Calculated properties

When AlIr$_2$Zn (Fm$\bar{3}$m) (element: Zn) is calculated with r2SCAN, harmonic, the min ω$_{opt}$(Γ) (r2SCAN, < 0 if imaginary) is 156 cm-1, the highest zone-centre mode frequency from r²SCAN, neglecting LO–TO splitting is 319 cm-1, the softest cell-doubling zone-boundary phonon in r2SCAN (imaginary frequencies given as negative) is 95 cm-1, the r2SCAN imaginary soft-mode frequency (most negative value, 0 if none) is 0 cm-1, the highest r2SCAN phonon frequency is 358 cm-1 and the avg. phonon freq. (DFT, r2SCAN) is 195 cm-1.
When TlBAs2 (I-42d) is calculated with r2SCAN, harmonic, the min ω$_{opt}$(Γ) (r2SCAN, < 0 if imaginary) is 55 cm-1, the highest zone-centre mode frequency from r²SCAN, neglecting LO–TO splitting is 552 cm-1, the softest cell-doubling zone-boundary phonon in r2SCAN (imaginary frequencies given as negative) is 42 cm-1, the r2SCAN imaginary soft-mode frequency (most negative value, 0 if none) is 0 cm-1, the highest r2SCAN phonon frequency is 563 cm-1 and the avg. phonon freq. (DFT, r2SCAN) is 241 cm-1.
When Ge$_2$LaRu$_2$ (I4/mmm) (element: Ge) is calculated with r2SCAN, harmonic, the min ω$_{opt}$(Γ) (r2SCAN, < 0 if imaginary) is 102 cm-1, the highest zone-centre mode frequency from r²SCAN, neglecting LO–TO splitting is 284 cm-1, the softest cell-doubling zone-boundary phonon in r2SCAN (imaginary frequencies given as negative) is 76 cm-1, the r2SCAN imaginary soft-mode frequency (most negative value, 0 if none) is 0 cm-1, the highest r2SCAN phonon frequency is 284 cm-1 and the avg. phonon freq. (DFT, r2SCAN) is 170 cm-1.
We ran r2SCAN, harmonic on BeLi$_2$O$_2$ (P$\bar{3}$m1) and found that its min ω$_{opt}$(Γ) (r2SCAN, < 0 if imaginary) is -256 cm-1, its highest zone-centre mode frequency from r²SCAN, neglecting LO–TO splitting is 750 cm-1, its softest cell-doubling zone-boundary phonon in r2SCAN (imaginary frequencies given as negative) is -341 cm-1, its r2SCAN imaginary soft-mode frequency (most negative value, 0 if none) is -341 cm-1 and its highest r2SCAN phonon frequency is 908 cm-1.